formula; symmetry; case; method; remark; result
InGa₂AlSb₄; P4̄2m; nickel dopant on a gallium site (NiGa), 1 out of 8; BEEF-vdW; doubtful: it includes the strain energy of another functional's geometry; substitutional energy 1.26 eV
VRuIr6; P4/mmm; neutral Ir-on-Ru antisite, 32-atom cell; r2SCAN; -; near-Fermi-level density of states (DOS, window half-width ≈ 0.4 eV) 0.861 states/eV per atom
wurtzite boron phosphide; -; antimony dopant on a boron site (SbB), 1 out of 36; PET-MAD-S 1.6 (machine-learned potential); -; substitutional energy 4.41 eV
AuIn; -; (001) slab, thickness of about 13 Å, with substitution of the outermost In by Ag; PBEsol; -; electron work function 4.56 eV
LaRh₄Sn₆; I4̄2m; -; PBEsol; -; enthalpy of formation -0.64 eV/atom
SrMnSb₂; P4/nmm; (100) face, slab thickness = 8.7 Å; SCAN+rVV10; not the ground state; "near-Fermi-level density of states (DOS, window half-width ≈ 0.2 eV) 0.441 states/eV per atom; spin polarization near E_F 43.11 %; largest atomic spin magnetic moment 3.540 μ_B"
CuInCl₄; I4̄; neutral indium on the copper site (InCu), 30 atoms per supercell, pure elements as reference; r2SCAN; -; energy of formation -0.04 eV
Au₂Ag₁₂In₅; -; (100) slab, thickness t ≈ 13 Å (ordered-cell indices), Sn substitution at the outermost In sites; PBEsol; -; near-Fermi-level density of states (DOS, window half-width ≈ 0.2 eV) 0.348 states/eV per atom
Sc2Cu4Ni2Ge; C2/m; -; r2SCAN; -; "Ni–neighbour distance averaged over the 9 closest atoms 2.505 Å; Cu–neighbour distance averaged over the 9 closest atoms 2.576 Å"
Pd5Al3; P63/mcm; neutral Al vacancy, 32-atom cell; r2SCAN; -; "average nearest-neighbor outward relaxation at the defect site -0.003 Å; largest displacement magnitude among host-lattice atoms 0.190 Å"
ordered CdS₀.₈Se₀.₂; R3̄m; (112̄0) face, slab thickness = 7.7 Å; PBEsol; -; calculated minimum vertical band gap 0.209 eV
La2GaAl7; P-4m2; neutral La vacancy, 30-atom cell, from the pure elements; MS1; doubtful: it includes the strain energy of another functional's geometry; energy of formation 3.04 eV
Sc₂In₃; P4/m; neutral indium on the scandium site (InSc), 30-atom supercell; HSE06; -; near-Fermi-level density of states (DOS, window half-width ≈ 0.4 eV) 0.511 states/eV per atom
Pt9ZnIn2; P4/mmm; Ag substituting for In, 1 in 4; r2SCAN; -; substitutional energy 1.93 eV
CsBi2Br7; P-1; -; LDA; -; "calculated largest gap near E_F 2.857 eV; calculated energy of the lowest unoccupied state relative to the highest occupied state 2.857 eV"
Ir₈Ag₅Rh; Amm2; -; PET-OMat-S (machine-learned potential); -; average volume per atom 15.6 Å³/atom